Calculated properties

- LiVO3 [C2/c]: r²SCAN+rVV10 average volume per atom 9.9 Å3/atom